strontium chlorite (Sr(ClO2)2) (space group No. 12) by DFT-HSE06 → theoretical band gap 4.46 eV
BaCa2H6 (space group No. 189) by DFT-r2SCAN → electron mass in the lightest direction 0.72 mₑ, electron mass in the heaviest direction 1.86 mₑ, density-of-states mass of the electrons 2.88 mₑ, electrons' distance to the next band at their edge 1.04 eV, electrons' least distance to the next band, among the states near their edge 0.72 eV, hole mass in the lightest direction 0.91 mₑ
VH2BO5 (space group No. 9) by DFT-r2SCAN → volume 8.7 Å³/atom
yttrium dititanate (Y2Ti2O7) (space group No. 4) by DFT-r2SCAN → net moment 0.00 μB/atom
Na2Pb2O5 (space group No. 63) by DFT-r2SCAN → bulk modulus 80 GPa
PbTeI6 (space group R3) by r²SCAN+rVV10 → strongest infrared line 141 cm⁻¹, strength of the strongest infrared line 466 km/mol per formula unit, strength per volume of all the infrared lines 3.66 km/mol per Å³, share of the strongest infrared line in the strength of all 38 %, highest vibration at Γ, without the longitudinal shift 153 cm⁻¹
Sm2CdGe2 (space group P4/mbm) by DFT-r2SCAN (remark: 4f moments left out) → net moment 0.00 μB/atom
ScPd3Au (space group No. 65) by DFT-r2SCAN → phonon-limited resistivity at 300 K along the best direction in r2SCAN 7.12 μΩ cm, ratio of the highest to the lowest resistivity by direction in r2SCAN 2, phonon-limited resistivity at 77 K by Ziman's formula in r2SCAN 1.51 μΩ cm, rise of the phonon-limited resistivity with temperature at 300 K in r2SCAN 0.357 % per K, Drude lifetime of the electrons at 300 K in r2SCAN 32.4 fs, plasma energy in r2SCAN 4.11 eV
Cu2IrCl6 (space group No. 148) by optB86b-vdW → theoretical band gap 0.00 eV
Ba2CuPO (space group No. 194) by DFT-HSE06 → theoretical band gap 0.22 eV
RbSn2F5 (space group No. 44) by r²SCAN+rVV10 → volume 17.7 Å³/atom
GeBrF (space group Pna21) by DFT-HSE06 → theoretical least direct gap 4.41 eV
SrGa2Se4 (space group I422) by r²SCAN+rVV10 → net moment 0.00 μB/atom
Rb2H2TeSe (space group No. 6) by r²SCAN+rVV10 → energy of formation -0.73 eV/atom
ErNiSi2 (space group No. 63) by r²SCAN+rVV10 → energy of formation -0.89 eV/atom
NaSrSb (space group Pnma) by r²SCAN+rVV10 → theoretical band gap 1.51 eV